Computed values

Within r²SCAN, the Σ31 (7-32)[11-2] symmetric tilt grain boundary in CsCl-type NiAl (remark: not checked against measurements; a lower structure may exist; the cut leaves faces that lie above the crystal's plain ones) is found to have a W_sep of 3.60 J/m².
Within r²SCAN, In-site Hf (HfIn) in IGZO (P2/m) (Ga and Zn arranged in rows, +1 charge state, 6-fold oxygen-coordinated In site, bond lengths 2.17 to 2.23 Å) is found to have a mean Bader charge on 3 O atoms at 2.1 Å from the defect centre of -1.31 e, a mean Bader charge on 2 O atoms at 2.2 Å from the defect centre of -1.31 e, a mean Bader charge on 2 O atoms at 2.3 Å from the defect centre of -1.32 e, a mean Bader charge on 2 Zn atoms at 3.3 Å from the defect centre of 1.34 e, a Bader charge of one Ga atom 3.3 Å from the defect center of 1.93 e and a mean Bader charge on 2 In atoms at 3.3 Å from the defect centre of 1.94 e.
Within PBE0-D3(BJ)//ωB97X-D3(BJ), gaseous c-C4H2F6 (name: 1,1,2,2,3,3-hexafluorocyclobutane) (remark: not checked against measurements) is found to have an adiabatic ionization potential with rearrangement of the cation of 10.53 eV.
The ligand transfer F* + Si(CH3)4 → CH3* + SiF(CH3)3, which hands CH3 to a top Hf atom (originally bonded to 5 F and 3 O) on fluorinated m-HfO2(-111), F areal density 18.3 × 10¹⁴ cm⁻² (1.31 nm² slab cell) was studied in r2SCAN+rVV10 (remark: other bonds change too; the starting site has a lower form; the surface is metastable, as it has a lower form), where its r(C-Hf) at the TS, bond formed equals 2.26 Å, its r(Si-F) at the TS, bond formed equals 2.35 Å, its r(Si-C) at the TS, bond broken equals 2.85 Å and its lower limit of the imaginary vibrational frequency at the transition state equals 109 cm-1.
An O atom (bonded to 2 Ga and 1 Zn; 3.85 Å from the defect) at an O vacancy (charge 0; the missing O was bonded to 1 Ga and 2 Zn; nearest metals Zn at 1.4 Å, Ga at 1.5 Å, Zn at 2.2 Å, Ga at 3.2 Å and Ga at 3.5 Å) in amorphous gallium zinc oxide with an atomic Ga:Zn ratio of 1:2 was studied in LAK on r2SCAN geometries (remark: such values missed their lab check; a learned potential made the glass), where its C_Q(¹⁷O) equals 5.22 MHz.
[RuO3(OH)(H2O)]− in water (trigonal bipyramidal, triplet) was studied in B3LYP-D4/C-PCM with no outer waters, where its O–H bond length of the H with the most positive partial charge equals 0.973 Å, its zero point energy E_ZP equals 121.7 kJ mol⁻¹ and its ligancy of Ru equals 5.
Within rev-vdW-DF2, Al(CH3)2Cl2* → Al(CH3)Cl2* + CH3* on Al-terminated Al3Ta(110) (remark: this method puts whole depositions too far uphill) is found to have a reaction energy at infinite separation of the adsorbed species of -0.44 eV.
Within r²SCAN, a complex of a substitutional vanadium atom and a vacancy in ruthenium (in the lowest-energy configuration along its migration path) (remark: a rival form or path lies close; the same calculation in PBEsol missed its lab check) is found to have a minimum principal component of the elastic dipole tensor (positive = expansive) of -9.9 eV, a P_2, elastic dipole tensor eigenvalue with P_1 ≤ P_2 ≤ P_3 (positive for expansion) of -9.2 eV and an elastic dipole tensor, max. principal value (> 0 for expansion) of -9.0 eV.
a regular Al-Sn bond near the interface of amorphous Al2O3 on SnO(001) (0.7 Å into the SnO from interface 1, total charge 0, reaction: Al-Sn + H2O → Al-OH + H-Sn) was studied in r2SCAN+rVV10 + harmonic transition-state theory (remark: one path at one site in one model; an end point may not be fully relaxed; only H's modes are counted; no tunnelling; not checked against measurements), where its KIE (k_H/k_D) of the reverse reaction at 125 °C equals 1.9 and its KIE (k_H/k_D) of the reverse reaction at 400 °C equals 1.6.
Si-Ge scission by HO2⁻(aq) (no O-O scission in the anion, SiGe modeled as the cluster Si(GeH3)(OH)2-GeH3) (microsolvated by 3 extra waters, 1 mol/L etchant, associative route) was studied in PBE0-D3(BJ)/SMD//B3LYP-D4 (remark: this method missed its lab check), where its G(product complex) − G(separated reactants) at 25 °C equals -75.0 kJ mol⁻¹.
The etch step F2(g) → F (on a further Ge) + F (on the site's own Ge), with none of the surface's bonds parted (the first reaction of F2 near the Ge-Ge back bond of (*Ge)2GeF2; once the site has reacted with 1 HF) on hydrogen-passivated Ge(100)-2×1 surface with one hydrogen atom on each dimer atom (A_cell = 1.28 nm²) was studied in HSE06-D3(BJ)//r2SCAN+rVV10 (remark: its electronic state is in doubt; its k-points omit Γ, so the gap may be too wide), where its calculated gap between the highest occupied and lowest unoccupied levels of the thin slab with adsorbed products, including surface states equals 0.29 eV.
the reaction Al(CH3CH(CH2)CH3)3I* + TiI3* → Al(CH3CH(CH2)CH3)2I* + Ti(CH3CH(CH2)CH3)I3* on Al-terminated γ-TiAl(110) was studied in r2SCAN+rVV10//rev-vdW-DF2 (remark: the same calculation in rev-vdW-DF2 missed its lab check; the energy of spin polarization is rev-vdW-DF2's; the slab's lower magnetic state isn't used), where its activation barrier with respect to the separately adsorbed reactants equals 1.19 eV.
Within scalar-relativistic ωB97M-V, an isolated pair of neutral S and Ta atoms (lowest electronic state found, relative to the separate atoms) (remark: not checked against measurements; lacks spin-orbit coupling, which matters here) is found to have an interatomic potential at 1.5 Å of 9.025 eV, an interatomic potential at 1.6 Å of 3.078 eV, an interatomic potential at 1.8 Å of -3.215 eV and an interatomic potential at 2 Å of -5.263 eV.
the reaction CHOH* → CH* + OH* on Mo/N-terminated β-Mo2N(001) was studied in RPBE//rev-vdW-DF2 (remark: not checked against measurements; the program warned about an electronic state), where its reaction energy at infinite separation of the adsorbed species equals -1.69 eV.
the gas-phase ion-pair formation e⁻ + n-C4H10 → nBu⁺ (rearranged) + H⁻ + e⁻ (parent molecule: butane) was studied in CCSD(T)//ωB97X-D3(BJ) (remark: not checked against measurements), where its thermochemical onset at 0 K equals 10.70 eV.
two H trapped at one O vacancy in amorphous In–Ga–Zn–O with an In:Ga:Zn cation ratio of 1:1:4 (mean across sites) was studied in HISS (remark: a learned potential made the glass; not checked against measurements), where its charge-state transition level (0/2+) under the CBM equals -0.05 eV and its trap depth below E_C of the (+2/0) level, after any downhill migration hop in each charge state equals 0.03 eV.